Calculated properties

DFT (LDA) predicts that the (010) surface of gallium aluminum antimonide (GaAl₂Sb₃) (Cc) (13.0 Å film) (remark: doubtful: it includes the strain energy of another functional's geometry) has a surface energy of 0.68 J/m2.

DFT (r2SCAN) gives SrSiSO₂ (P4/mmm) (remark: doubtful: the cell and its end members may not have kept one structure) an energy of mixing from SrSiO3 and SrSiS3 in the Pm-3m structure of 372.1 meV/atom.